Crystal, Space group, System, lab value, Method, Remark, Electron effective mass [electron masses]
AgCuBi2O2S2, "P-4m2, no. 115", -, -, PBEsol+D3(BJ), -, 0.22
HfTeSe4, "C2/m, no. 12", -, -, mTASK, doubtful, 0.20
tetragonal lead titanate, -, shear strain of +2.25% between the [110] and [001] directions, -, r2SCAN+SOC, doubtful, 1.02
Sr5N2Se2, "C2/m, no. 12", +1.5% isotropic strain within the (001) plane, -, r2SCAN, -, 0.28
N-niobium pentoxide, -, "biaxially strained by -3.6% in the (001) plane, cell otherwise fixed", unstrained Nb2O5 (phase not stated): electron mass 3 m_e (density-of-states), r2SCAN+D3(BJ)-ATM, -, 0.83
C10H12N4O5Se, "P1, no. 1", -, -, HSE06+D3, doubtful: two programs disagree under rVV10, 4.63
Sc2CI2, R-3m, started as C2/m, -, r2SCAN+D3(BJ), -, 0.56
β-TaNO, P21/c, at 20 GPa, -, PBEsol, -, 0.65
C2HgN2Se2, "C2/m, no. 12", under an applied pressure of 0.5 GPa, -, r2SCAN+D3(BJ), -, 0.73
Sn2ZnO3, "P2_1/m, no. 11", -, -, vdW-DF-C09, doubtful, 0.86
SrSc2S4, I422, on the lattice of SrAl2S4, -, r2SCAN, -, 0.89
hafnon (hafnium silicate), -, -, -, AM05, doubtful, 3.16
KBaP, "F-43m, no. 216", +1.2% isotropic strain within the (110) plane, -, HSE06, -, 0.26
tetragonal β-bismuth oxide, -, "biaxially strained by +1% in the (001) plane, cell otherwise fixed", -, SCAN, -, 0.35
Pb4S3Te, "C2/m, no. 12", uniaxial strain ε = -0.75% along [100], -, PBEsol, doubtful: the gap is so narrow that the bands may be inverted, 0.12
Zr3Pt4Sb4, I-42m, -, -, HSE06, -, 0.36